r²SCAN predicts that Li₂Zr₂Ni₂GaAl in P-4m2, no. 115 has a formation energy of -0.54 eV per atom.
r²SCAN predicts that Sc₁₂NiIn₃ intermetallic in P4/mmm, no. 123 has a formation energy of -0.27 eV per atom.
r2SCAN+rVV10 predicts that C₅H₈N₂O₄S in P2₁/c, no. 14 has a formation energy of -0.54 eV per atom.
r2SCAN+rVV10 predicts that RbCd₄As₂P in R-3m, no. 166 has a formation energy of -0.31 eV per atom.
r2SCAN+U+rVV10 gives NaCuPuCl6 in P-31c a formation energy of -1.75 eV per atom.
r²SCAN gives NiSbF in Pmn2₁, no. 31 a formation energy of -0.80 eV per atom.
r2SCAN+U gives Ba3Ta4MoO15 in P4/mbm a formation energy of -3.21 eV per atom.
r²SCAN gives Sr2Pt4As2P in I-4m2 a formation energy of -0.97 eV per atom.
r²SCAN gives KBa₄(BO₃)₃ in Ama2, no. 40 a formation energy of -2.92 eV per atom.
r²SCAN gives Y₂MnAl₃ intermetallic in R-3m, no. 166 a formation energy of -0.51 eV per atom.
r²SCAN predicts that LiCe₂In₃ intermetallic in P6₃/mmc, no. 194 has a formation energy of -0.52 eV per atom.
r²SCAN predicts that V₉Mn₂ intermetallic in C2/m, no. 12 has a formation energy of -0.07 eV per atom.